Calculated properties

1. OsK₂CsBr₈ (P2/m): r2SCAN+rVV10 partial DOS of Os 5d states at E_F per eV and Os atom 0.73, partial DOS of Br 4p states at E_F per eV and Br atom 0.10